BePt4Th2Si3 (P-4m2) by r2SCAN => quadrupole coupling size (Be) 0.135 MHz, highest NQR line (Be) 0.067 MHz
RbKPbS2 (C2/m) by r2SCAN+rVV10 shifted to the HSE06 gap => refractive index at long wavelengths 2.10, electronic permittivity 4.39, refractive index at 589 nm 2.27, birefringence at long wavelengths 0.123, birefringence at 589 nm 0.349, onset of direct absorption at 1 per μm 1.92 eV
Pt8LaSrB2 (P6/mmm) by r2SCAN => plasma frequency 3.80 eV, rms Fermi velocity 5.48 ×10⁵ m/s, resistivity times mean free path 20.4 ×10⁻¹⁶ Ω m², lowest plasma frequency 3.09 eV, highest plasma frequency 4.92 eV, resistivity times mean free path along best axis 13.3 ×10⁻¹⁶ Ω m²
CuBa2LiH6 (Fm-3m) by r2SCAN => electrons per atom (filled shells, Ba 5p) 6.0, band centre from the valence band top (filled shells, Ba 5p) -13.83 eV, electrons per atom (filled shells, Cu 3d) 9.8, band centre from the valence band top (filled shells, Cu 3d) -2.54 eV, electrons per atom (filled shells, H 1s) 1.5, band centre from the valence band top (filled shells, H 1s) -4.21 eV
Tl3KRb2Br6 (C2/m) by r2SCAN+rVV10 => energy of formation -1.45 eV/atom
NiMg2Sc (Cmcm) by r2SCAN => absorption of a small sphere in water (400 to 700 nm) 20 μm²/μm³, absorption of a small sphere in water (700 to 1350 nm) 5.6 μm²/μm³
NpSrTl2Se4 (P2/m) by r2SCAN+rVV10 => mean electron mass 3.50 m_e
ZnPt9Ta2 (P4/mmm) by r2SCAN => nearest neighbours (Ta–Pt) 2.70 Å, nearest neighbours (Pt–Pt) 2.78 Å, nearest neighbours (Pt–Zn) 2.80 Å